Compound & Symmetry & Functional & E_hull [meV per atom] & Cohesion energy [eV atom⁻¹] & Calculated density [g cm⁻³] \\
\hline
C14H9BrO3S & P2_1 & r2SCAN+rVV10 & 304 & 5.18 & 1.87 \\